* tetragonal Li2CuSn2 (I41/amd, No. 141), (103) facet: r²SCAN+rVV10 work function 3.66 eV
* hexagonal MgIr2 (P63/mmc, No. 194), (10-10) facet: PBEsol work function 4.26 eV
* monoclinic GeTeSe (P21/m, No. 11), (10-1) facet: r²SCAN+rVV10 work function 4.65 eV
* monoclinic Sc5CO5 (C2/m, No. 12), (010) facet: r2SCAN work function 1.88 eV
* rhombohedral Bi3Te2Se2 (R-3m, No. 166), (0001) facet: r²SCAN+rVV10 work function 4.32 eV
* tetragonal Ca4Hg3Bi (I4/mmm, No. 139), (100) facet: r2SCAN work function 3.21 eV
* trigonal Sc3CuGa2 (P-3m1, No. 164), (11-20) facet: r2SCAN work function 3.98 eV
* trigonal Nd3N2 (P-3m1, No. 164), (10-12) facet: r2SCAN work function 2.63 eV